DFT-PBEsol run on SrGaAl, slab cut parallel to the (112̄0) plane, about 11 Å thick finished: density of states within about 0.2 eV of the Fermi level = 0.902 states/eV per atom
DFT (r2SCAN) run on NbWS₂Se₂ in #187, I substituting for S (IS), 1 in 8 (remark: doubtful: it includes the strain energy of another functional's geometry) finished: substitution energy = 1.8 eV
DFT-PBEsol run on HfSnSi₂O₈ in #119, Al substituting for Si (AlSi) (site 1 of 2), 1 in 6 finished: substitution energy = 2.5 eV
DFT (r2SCAN) run on Ni3Al5 in P4/mmm finished: density of states within about 0.4 eV of the Fermi level = 0.270 states/eV per atom
DFT-PBEsol run on ScTaC₂ in #166, B substituting for C (BC), 1 in 14 finished: lattice constant a = 3.179 Å, lattice constant c = 15.79 Å, mean distance from the doped site to its 6 nearest neighbours = 2.302 Å, change in volume per atom = 0.785 %
DFT-PBEsol run on WCrSi4 in C2/m finished: lattice constant a = 8.279 Å, lattice constant b = 3.141 Å, lattice constant c = 6.255 Å, density = 7.676 g/cm³, mean distance to the nearest neighbour = 2.524 Å, β of the conventional cell = 112.1 °
DFT-PBE run on CoNiSi2, (010) film, about 12 Å thick (on the ordered crystal's own axes), with Ir for the outermost Co finished: work function = 4.6 eV
DFT-PBE run on CuFeOSe in #156 (remark: not the ground state) finished: lattice constant a = 3.481 Å, lattice constant c = 5.985 Å, density = 5.668 g/cm³, mean distance to the nearest neighbour = 2.095 Å, shortest distance between two atoms = 1.985 Å
DFT-PBE run on FeB-type zirconium monosilicide(1 0 0), 14.0 Å film finished: surface energy = 2.3 J/m2
RPBE run on SnSi₃(0 1 0) in #42, 4.8 Å film, hydrogen-capped finished: electron affinity = 3.6 eV
SevenNet-0+D3(BJ) (machine-learned potential) run on CdHg₅SeS₅ in #6 finished: formation energy = -0.3 eV/atom
DFT-PBEsol run on Ge₃Si₃C₂(112̄0) in #156, 6.7 Å film finished: surface energy = 0.7 J/m2